L12 Pt3Zn (Pm-3m) by PW91 -> calculated band gap 0.00 eV
LaCo2GeSi (I4mm), (100) surface, 6.0 Å film by PET-OMAD-S (machine-learned potential) -> surface energy 1.65 J/m2
W2C (P-31m), N substituting for C (site 2 of 2), 1 in 9 by DFT (PBEsol) -> lattice constant a 5.200 Å, lattice constant c 4.745 Å, mean distance from the doped site to its 6 nearest neighbours 2.115 Å, change in volume per atom -0.110 %
K2TaNbO6 (R3m), Hf substituting for Nb, 1 in 4 by SevenNet-0+D3(BJ) (machine-learned potential) -> substitution energy -1.47 eV
NiCu (110) (C2/m), 4.7 Å film by WC -> density of states within about 0.2 eV of the Fermi level 1.339 states/eV per atom, spin polarisation near the Fermi level -73.95 %, largest spin moment on one atom 0.538 μB
titanium mononitride (110), 7.4 Å film by DFT-LDA -> work function 3.41 eV [experimental value: TiN (Fm-3m): work function = 4.5 eV]
silicon carbide (P3m1), substitutional boron on the carbon site (BC) (site 1 of 5), 1 in 20 by r2SCAN meta-GGA (remark: doubtful) -> substitution energy 2.41 eV
chalcopyrite magnesium silicon arsenide (I-42d) by PET-OMat-S (machine-learned potential) -> volume 24.1 Å³/atom